[HSE06] cobalt interstitial embedded in the layer of an unsupported 2H-WSe2 monolayer (remark: the same atoms are lower as another defect; such sites, shapes and spins missed their lab check): nearest-neighbour Co–Se distance in charge state -1 = 2.27 angstrom, Bader net charge on cobalt in charge state -1 = -0.14 e
[HSE06 on r2SCAN geometries] amorphous In-Zn mixed oxide with a molar In-to-Zn ratio of 1:3, Zn atom (with a share of the trapped electrons; neighbours O at 1.98, 2.04 and 2.07 Å; nearest metal Zn at 2.60 Å; 1.79 Å from the defect) at an O vacancy (charge 0; the missing O was bonded to 1 In and 3 Zn; nearest metals Zn at 1.8 Å, Zn at 1.8 Å, Zn at 1.8 Å, In at 2.2 Å and Zn at 3.1 Å) (remark: such values missed their lab check; a learned potential made the glass; includes a lasting rearrangement of the glass; the sign means little, as η is near 1): ⁶⁷Zn quadrupole coupling constant (C_Q) = -12.0 MHz, η_Q = 0.83
[transition-state theory on HSE06-D3(BJ)//r2SCAN+rVV10] β-ZrF4(100) slab, ligand transfer F* + GeCl4 → Cl* + GeFCl3, which hands Cl to a top Zr atom (originally bonded to 6 F), 1.54 nm² cell (remark: r2SCAN+rVV10 missed its lab check on barriers; the products lie above the transition state): log10 of the reaction rate per free site (s⁻¹) from the gas at 1 Torr and 150 °C = -2.7, log10 of the reaction rate per free site (s⁻¹) from the gas at 1 Torr and 250 °C = -2.2, log10 of the reaction rate per free site (s⁻¹) from the gas at 1 Torr and 350 °C = -1.8, log10 of the kinetic constant in s⁻¹ for the adsorbed molecule passing over the barrier at 150 °C = 2.9, log10 of the kinetic constant in s⁻¹ for the adsorbed molecule passing over the barrier at 250 °C = 4.5, log10 of the kinetic constant in s⁻¹ for the adsorbed molecule passing over the barrier at 350 °C = 5.7
[transition-state theory on rev-vdW-DF2//r2SCAN+rVV10] α-cristobalite SiO2(101) slab terminated by 4.9 single Si–OH groups per nm² of surface, etch step (*O)SiF3 + CHF3(g) → *OCHF2 + SiF4(g) (CHF3 breaking the last Si-O back bond; once the site has reacted with 2 HF), 1.63 nm² cell (remark: r2SCAN+rVV10 missed its lab check on barriers): log10 of the reaction rate per free site in s⁻¹ from the gas phase at 1 Torr and 25 °C = -37.2, log10 of the reaction rate per free site in s⁻¹ from the gas phase at 1 Torr and 250 °C = -21.4, log10 of the reaction rate per free site in s⁻¹ from the gas phase at 1 Torr and 600 °C = -12.7, log base 10 of the per-second reaction rate constant of the adsorbed species at 25 °C = -31.4, log base 10 of the per-second reaction rate constant of the adsorbed species at 250 °C = -13.7, log base 10 of the per-second reaction rate constant of the adsorbed species at 600 °C = -4.2
[HSE06 on r2SCAN geometries] amorphous multicomponent oxide with In, Ga and Zn cations in a mole ratio of 2:1:1, Ga atom (bonded to 4 O; 2.65 Å from the defect) at interstitial H (charge -1; as H on metal; nearest metals In at 1.8 Å, Ga at 2.6 Å, Zn at 2.7 Å, Zn at 2.7 Å and In at 2.7 Å) (remark: such values missed their lab check; a learned potential made the glass; usually not the lowest form at this charge; includes a lasting rearrangement of the glass; the sign means little, as η is near 1): C_Q (e²qQ/h) of ⁷¹Ga = -13.0 MHz
[PBE0-D3(BJ)//ωB97X-D3(BJ)] gas-phase electron-impact dissociative ionization (NbF5)2 + e⁻ → NbF5⁺ + NbF5 + 2e⁻ (remark: not checked against measurements): thermodynamic threshold (T = 0 K) = 13.93 eV
[r2SCAN on r2SCAN+rVV10 geometries] 2H-phase MoSe2 (P63/mmc) with 1.56% P-for-Se substitution (dopant concentration 5.0×10²⁰ cm⁻³), bulk layered crystal, periodic array of neutral dopants, at the undoped r2SCAN+rVV10 lattice, no spin-orbit coupling (remark: not checked against measurements): band-unfolding weight on the Fermi surface = 58 %, phosphorus admixture in the band at the Fermi energy = 9.3 %, percentage contribution of the replaced atom to the undoped band at the Fermi level = 0.5 %
[CCSD(T)//ωB97X-D3(BJ)] HfF⁺ + NH2 + 2e⁻ channel in electron ionization of gas-phase HfF(NH2) (remark: not checked against measurements; the spin-orbit correction may lower a closed shell slightly too much): thermodynamic threshold (T = 0 K) = 11.66 eV
[DD-r2SCAN] beta-silicon nitride (P6_3/m), N_i, in its lowest form at each charge (remark: not checked against measurements): min eig(P_ij), elastic dipole tensor, q = +1, E_F − E_VBM = 0 (positive for expansion) = 9.6 eV, intermediate principal component of the defect elastic dipole in charge state +1, Fermi energy at the valence-band maximum, positive for a defect that expands the host = 18.5 eV, largest principal elastic dipole component, q = +1, Fermi level referenced to and set at the VBM (positive sign for lattice dilation) = 29.3 eV
[r2SCAN on r2SCAN+rVV10 geometries] free-standing (011) slab of nonpolar orthorhombic (Pbcn) Hf0.5Zr0.5O2 with 7 cation layers, indexed on a 4.9 × 5.7 × 5.2 Å cell, Hf and Zr in alternate planes, bare (remark: not checked against measurements): γ_surf (mean of both faces) = 1.7 J m⁻², ΔE_tot w.r.t. the bulk P21/c phase = 694.7 meV per cation, bulk energy difference ΔE, parent phase minus monoclinic (P21/c) phase = 107.4 meV per cation, magnitude of the vacuum-level step across the film = 0.25 eV
[ωB97M-V/SMD//B3LYP-D4 with no outer waters and a literature proton hydration energy] aqueous-phase conversion of [Cu(NO3)(H2O)5]⁺ to [Cu(NO3)(OH)(H2O)3] with release of H2O and H⁺, ligand, in any protonation state: nitrate (remark: this method missed its lab check; the method's mean absolute error on like measurements is 4.1 log units): acidity constant pK_a at 25 °C = 3.6, standard reaction free energy ΔG° at 25 °C = 20.4 kJ/mol
[r²SCAN] polar orthorhombic (Pca21) Hf0.5Zr0.5O2 with Ge on 6.25% of the cation sites, stress-free, one quasi-random Hf15Zr15Ge2O64 cell, single domain, axis 1 the long one and 3 along the polarization as counted from fluorite (remark: not checked against measurements): elastic tensor component C11 = 277 GPa, elastic tensor component C22 = 382 GPa, elastic tensor component C33 = 386 GPa, elastic tensor component C23 = 131 GPa, elastic tensor component C13 = 79 GPa, elastic tensor component C12 = 109 GPa
[r2SCAN with a full core hole] amorphous multicomponent oxide with In, Ga and Zn cations in a mole ratio of 10:1:1, O atom (neighbours In at 2.15 Å (which has 6 O), In at 2.22 Å (6 O), In at 2.26 Å (6 O), In at 2.34 Å (5 O); 3.87 Å from the defect) at an O vacancy (charge +2; the missing O was bonded to 3 In and 1 Zn; nearest metals In at 2.5 Å, In at 2.5 Å, In at 2.6 Å, Zn at 2.7 Å and In at 3.3 Å) (remark: such values missed their lab check; a learned potential made the glass): O K-edge XANES onset shift (same atom, with defect minus without) = 0.06 eV, centre-of-gravity shift of the O K-edge absorption spectrum with respect to the same atom in the defect-free cell = -0.01 eV
[PBEsol ΔSCF on r2SCAN+rVV10 geometries] non-crystalline Al2O3 carrying 7.2 fluorine atoms per nm² of surface, surface Al atom (bonded to F and 4 O, and to F of the adsorbate; 1.6 Å below the adsorbate-free surface's top heavy atom) beside intact adsorbed ClF3, coverage 0.90 per nm² (remark: its lab check passed, but had no case like this; one small patch, and a learned potential made the glass; the surface is metastable, as it has a lower form; partly dissociated, with a bond stretched by over 18%; its calibration, in a metal, may not carry over; a bond of the surface opens): Al 2p3/2 BE (vs. E_vac of the adsorbate-free surface, one-point calibration to experiment) = 81.49 eV
[unimolecular rate theory on ωB97M(2)//PBE0-D3(BJ)] gaseous Al(MeCp)(CH3)2, 10 Pa in 100 Pa of N2 (remark: the same calculation in ωB97M-V missed its lab check on main-group rates): decadic logarithm of the maximum total rate coefficient for single-step unimolecular decomposition in s⁻¹ at 100 °C = -14.1, decadic logarithm of the maximum total rate coefficient for single-step unimolecular decomposition in s⁻¹ at 200 °C = -8.4, decadic logarithm of the maximum total rate coefficient for single-step unimolecular decomposition in s⁻¹ at 300 °C = -4.6, decadic logarithm of the maximum total rate coefficient for single-step unimolecular decomposition in s⁻¹ at 400 °C = -1.9, temperature for an upper-limit total one-step unimolecular decomposition rate of 0.01 s⁻¹ = 395 °C
[ωB97X-D3(BJ)] the transition state of the gas-phase oxidative addition PtCl2(CO) + Si2H6 → Pt(SiH3)2Cl2(CO), singlet path: Si–Si distance of the bond being broken = 2.45 angstrom, Mayer bond order of the breaking Si-Si bond = 0.76, Pt-Si distance (shorter forming bond) = 2.46 Å, Pt-Si Mayer bond order (shorter forming bond) = 0.36, Pt-Si distance (longer forming bond) = 2.64 Å, Pt-Si Mayer bond order (longer forming bond) = 0.30
[ωB97M-V//ωB97X-D3(BJ)] gas-phase unimolecular decomposition of the IrF3(OH) cation to IrF2(OH) + F⁺ (remark: not checked against measurements; a ground state's spin is unsure): energy of dissociation at 0 K = 9.85 eV
[rev-vdW-DF2] W/W2N(001) (single adatom, clean surface, tetragonal β-Mo2N structure type) (remark: the same calculation in r2SCAN+rVV10 missed its lab check on metal adatoms; the adatom is metastable, as it's lower once it enters or rearranges the surface; the surface is metastable, as it has a lower form): adatom adsorption energy, E_ads = E(slab+atom) − E(slab) − E(atom) = -6.369 eV
[r2SCAN+rVV10] pristine rutile TiO2(110), surface Ti atom (bonded to 5 O, and to N of the adsorbate; 1.1 Å below the adsorbate-free surface's top heavy atom) beside the adsorbed product of the step Hf(NMe2)4 → Hf(NMe2)3* + NMe2*, coverage 0.87 per nm² (remark: the product may have lower forms): shortest Ti-O bond distance = 1.91 angstrom, maximum Ti–O bond length = 2.08 angstrom, Ti–N(ads) bond length = 2.12 angstrom
[r2SCAN+rVV10] one Hf atom on free-standing graphene with a four-atom hole (one C and its three neighbours) whose 6 rim atoms each carry one H, at the transition state for passing through: atom-to-midplane distance of the sheet = 0.02 angstrom, QTAIM charge of Hf = 1.49 e, m_Hirshfeld(Hf) = 0.17 μB, total spin magnetic moment = 0 μB, nearest-neighbor Hf–H distance = 2.07 angstrom, nearest-neighbor Hf–C distance = 2.14 angstrom
[rev-vdW-DF2//r2SCAN+rVV10] initially bare Al(100), after adsorbing 12.6 O per nm², 1.27 nm² cell (remark: a rebuilt layer, which a real surface needn't reach; r2SCAN+rVV10 missed its lab check on level shifts): work function (WF) = 4.04 eV, work function change relative to the unmodified surface = -0.40 eV
[r2SCAN+rVV10//PBE0-D3(BJ)] gas-phase reaction CH2CCHCCH → CHCCHCCH + H (remark: not checked against measurements): ΔH_rxn at 298 K = 339.1 kJ/mol
[r²SCAN] interstitial H in a-InGaZnO4 cooled at a rate of 270 K ps⁻¹, charge -1, with H bonded to Zn at 1.64 Å, In at 2.06 Å, and 2.58 Å from the nearest O (remark: a learned potential made the glass; this method's wavenumbers just missed their lab check): maximum harmonic vibrational wavenumber of H = 1523 cm-1, Bader atomic charge of H = -0.48 e
[optB88-vdW//rev-vdW-DF2] reaction TiBr* + H* → Ti* + HBr* on Al-terminated Al3Ti(110) (remark: the same calculation in rev-vdW-DF2 missed its lab check; the program warned about an electronic state; a lower minimum lies just before the saddle; the saddle is mainly another motion than the bond's breaking): E_a relative to separately adsorbed reactants = 2.48 eV